First-principles data

## bimolecular oxidative-addition reaction between Co(CO)₂(NO)(g) and HBr(g) producing CoHBr(CO)₂(NO)(g)
transition-state theory with Eckart tunneling on r²SCAN-D4//ωB97X-D3(BJ) results
remark: the same calculation in ωB97M-V missed its lab check on rates; spin-contaminated; overstated, as the saddle lies below the reactants; may be far slower at low pressure
log10 rate constant (cm3 molecule-1 s-1, 100 °C, high-P limit): -9.5
log10 rate constant (cm3 molecule-1 s-1, 200 °C, high-P limit): -9.5
log10 rate constant (cm3 molecule-1 s-1, 300 °C, high-P limit): -9.6
log10 rate constant (cm3 molecule-1 s-1, 400 °C, high-P limit): -9.9

## addition reaction OsO₄ + SiH₂Cl₂ → OsO₃(SiH₂ClO)Cl in the gas phase
transition-state theory with Eckart tunneling on PBE0-D3(BJ)//ωB97X-D3(BJ) results
remark: not checked against measurements; may be far slower at low pressure
log10 rate constant (cm3 molecule-1 s-1, 100 °C, high-P limit): -28.9
log10 rate constant (cm3 molecule-1 s-1, 200 °C, high-P limit): -25.8
log10 rate constant (cm3 molecule-1 s-1, 300 °C, high-P limit): -23.7
log10 rate constant (cm3 molecule-1 s-1, 400 °C, high-P limit): -22.2

## gas-phase proton-transfer reaction TaBr₄F + HF → TaBr₃F₂ + HBr
transition-state theory with Eckart tunneling on PBE0-D3(BJ)//ωB97X-D3(BJ) results
remark: the same calculation in ωB97M-V missed its lab check on rates
log10 rate constant (cm3 molecule-1 s-1, 100 °C, high-P limit): -13.0
log10 rate constant (cm3 molecule-1 s-1, 200 °C, high-P limit): -13.0
log10 rate constant (cm3 molecule-1 s-1, 300 °C, high-P limit): -12.9
log10 rate constant (cm3 molecule-1 s-1, 400 °C, high-P limit): -12.9

## gas-phase proton-transfer reaction SiHCl₃ + CH₃SH → SiCl₃SCH₃ + H₂
transition-state theory with Eckart tunneling on ωB97M-V//ωB97X-D3(BJ) results
remark: this method missed its lab check on rates
log10 rate constant (cm3 molecule-1 s-1, 100 °C, high-P limit): -39.8
log10 rate constant (cm3 molecule-1 s-1, 200 °C, high-P limit): -34.5
log10 rate constant (cm3 molecule-1 s-1, 300 °C, high-P limit): -31.0
log10 rate constant (cm3 molecule-1 s-1, 400 °C, high-P limit): -28.5

## bimolecular oxidative-addition reaction between MoBr₄(g) and CH₃OH(g) producing MoH(CH₃O)Br₄(g)
transition-state theory with Eckart tunneling on ωB97M-V//ωB97X-D3(BJ) results
remark: this method missed its lab check on rates; spin-contaminated; needs a change of spin, so may be far slower; may be far slower at low pressure
decadic logarithm of the infinite-pressure rate coefficient in cm³ s⁻¹ molecule⁻¹ for the singlet route at 100 °C: -44.1
decadic logarithm of the infinite-pressure rate coefficient in cm³ s⁻¹ molecule⁻¹ for the singlet route at 200 °C: -37.7
decadic logarithm of the infinite-pressure rate coefficient in cm³ s⁻¹ molecule⁻¹ for the singlet route at 300 °C: -33.5
decadic logarithm of the infinite-pressure rate coefficient in cm³ s⁻¹ molecule⁻¹ for the singlet route at 400 °C: -30.5

## gas-phase oxidative addition Rh(C2H4)(acac) + N2H4 → Rh(C2H4)(acac)(NH2)2, acac: acetylacetonate
transition-state theory with Eckart tunneling on PW6B95-D3(BJ)//ωB97X-D3(BJ) results
remark: the same calculation in ωB97M-V missed its lab check on rates; spin-contaminated; may be far slower at low pressure
log10 rate constant (cm3 molecule-1 s-1, 100 °C, high-P limit): -20.9
log10 rate constant (cm3 molecule-1 s-1, 200 °C, high-P limit): -19.6
log10 rate constant (cm3 molecule-1 s-1, 300 °C, high-P limit): -18.7
log10 rate constant (cm3 molecule-1 s-1, 400 °C, high-P limit): -18.0

## the gas-phase protolysis GeCl2F2 + HF → GeClF3 + HCl
transition-state theory with Eckart tunneling on CCSD(T)//ωB97X-D3(BJ) results
remark: the same calculation in ωB97M-V missed its lab check on rates; its basis overbinds saddles with such heavy atoms, so the barrier is probably too low
log10 rate constant (cm3 molecule-1 s-1, 100 °C, high-P limit): -28.4
log10 rate constant (cm3 molecule-1 s-1, 200 °C, high-P limit): -25.2
log10 rate constant (cm3 molecule-1 s-1, 300 °C, high-P limit): -23.0
log10 rate constant (cm3 molecule-1 s-1, 400 °C, high-P limit): -21.5

## the gas-phase protolysis Ti(N(CH3)2)3Cp + N2H4 → Ti(N(CH3)2)2(NH2NH)Cp + HN(CH3)2
transition-state theory with Eckart tunneling on PBE0-D3(BJ)//ωB97X-D3(BJ) results
remark: the same calculation in ωB97M-V missed its lab check on rates
log10 rate constant (cm3 molecule-1 s-1, 100 °C, high-P limit): -25.9
log10 rate constant (cm3 molecule-1 s-1, 200 °C, high-P limit): -24.0
log10 rate constant (cm3 molecule-1 s-1, 300 °C, high-P limit): -22.6
log10 rate constant (cm3 molecule-1 s-1, 400 °C, high-P limit): -21.6

## gas-phase reaction MoH2Cp2 + Si(NH2)(OSiH3)3 → MoH2(NH2)Cp + Si(OSiH3)3(cyclo[CHCHCHCHCH]), second reactant: a molecular model of an amino group on oxide; surface modeled: silicon oxynitride
transition-state theory with Eckart tunneling on PW6B95-D3(BJ)//ωB97X-D3(BJ) results
remark: not checked against measurements; another of the model's groups binds in the highest saddle, which may lie too low; part of the path wasn't followed, so the barrier may be higher
log10 rate constant (cm3 molecule-1 s-1, 100 °C, high-P limit): -49.5
log10 rate constant (cm3 molecule-1 s-1, 200 °C, high-P limit): -42.8
log10 rate constant (cm3 molecule-1 s-1, 300 °C, high-P limit): -38.5
log10 rate constant (cm3 molecule-1 s-1, 400 °C, high-P limit): -35.4

## the gas-phase abstraction ScCp2Cl + CH3 → ScCp2 + CH3Cl
transition-state theory with Eckart tunneling on PW6B95-D3(BJ)//ωB97X-D3(BJ) results
remark: not checked against measurements
log10 rate constant (cm3 molecule-1 s-1, 100 °C, high-P limit): -27.3
log10 rate constant (cm3 molecule-1 s-1, 200 °C, high-P limit): -23.9
log10 rate constant (cm3 molecule-1 s-1, 300 °C, high-P limit): -21.9
log10 rate constant (cm3 molecule-1 s-1, 400 °C, high-P limit): -20.6

## gas-phase proton-transfer ligand exchange between MoOF₄ and (CH₃)₃CNH₂ forming MoO((CH₃)₃CNH)F₃ + HF
transition-state theory with Eckart tunneling on r²SCAN-D4//ωB97X-D3(BJ) results
remark: the same calculation in ωB97M-V missed its lab check on rates
log10 rate constant (cm3 molecule-1 s-1, 100 °C, high-P limit): -18.3
log10 rate constant (cm3 molecule-1 s-1, 200 °C, high-P limit): -17.7
log10 rate constant (cm3 molecule-1 s-1, 300 °C, high-P limit): -17.2
log10 rate constant (cm3 molecule-1 s-1, 400 °C, high-P limit): -16.8

## gas-phase ligand exchange NiCl2 + Si(CH3)3(N(CH3)2) → Ni(N(CH3)2)Cl + SiCl(CH3)3
transition-state theory with Eckart tunneling on PBE0-D3(BJ)//ωB97X-D3(BJ) results
remark: not checked against measurements; the pair may be trapped as a complex
log10 rate constant (cm3 molecule-1 s-1, 100 °C, high-P limit): -18.7
log10 rate constant (cm3 molecule-1 s-1, 200 °C, high-P limit): -17.9
log10 rate constant (cm3 molecule-1 s-1, 300 °C, high-P limit): -17.4
log10 rate constant (cm3 molecule-1 s-1, 400 °C, high-P limit): -17.0